First-principles data

bare (0001)-oriented ruthenium surface, Pt atom (in C9H15Pt; bonded to 8 C) of the adsorbed product of the step Pt(MeCp)Me3 → C9H15Pt* + H* (Pt(MeCp)Me3 dissociates at a C-H bond of the ring's methyl), θ = 0.99 nm⁻² / RPBE ΔSCF on r2SCAN+rVV10 geometries (remark: not checked against measurements; the product may have lower forms; a charge-transfer final state, so the main line may lie higher; less sure for a transition metal in a compound) / core-level Pt 4f7/2 binding-energy shift (relative to Pt bonded to 8 C in gaseous Pt(MeCp)Me3, after adding the adsorbate-free surface's work function): -0.53 eV